Calculated properties

We ran r²SCAN on WMn₂Si (110) in Fm3̄m, No. 225 (8.1 Å thick film) (remark: doubtful) and found that its work function is 4.7 eV.
We ran r²SCAN on a substitutional bismuth impurity at the tellurium site (site 1 of 3) in a sheet of V₂Te₃ (doped with 8.33% bismuth) (remark: doubtful) and found that its work function is 4.6 eV.
When CaMgYZn (110) in F4̄3m, No. 216 (5.2 Å thick film) is calculated with MS1, the work function is 3.1 eV.
When a (110) slab of Ti₄AgZn (ca. 8 Å thick, outermost silver exchanged for gold) is calculated with HSE06 (remark: doubtful: the cells may be in different spin or electronic states, so their differences needn't come from the stated change), the work function is 3.8 eV.
When YScFe₂CGe₂ (010) in Cm, No. 8 (3.9 Å thick film) is calculated with r²SCAN, the work function is 4.2 eV.
We ran PBEsol on LaRh₂Zn₅ (010) in Immm, No. 71 (7.5 Å thick film) and found that its work function is 4.1 eV.
When Ti₂Nb₂CN₃ (110) in P4/mmm, No. 123 (4.3 Å thick film) is calculated with SOGGA, the work function is 3.1 eV.
We ran PBEsol+SOC on IrRhCoAl₃ (110) in P4mm, No. 99 (4.2 Å thick film) and found that its work function is 4.9 eV.